Simulation summary

Mg4As2BrCl (space group P2/m) by PBE → E_mix (ref. Mg2AsBr and Mg2AsCl, both R-3m) 2.615 meV atom⁻¹
ordered Mg2AsBr0.25Cl0.75 (space group #166) by SevenNet-0 (machine-learned potential) (remark: doubtful: the cell and its end members may not have kept one structure) → E_mix (ref. Mg2AsBr and Mg2AsCl, both R-3m) 1.031 meV atom⁻¹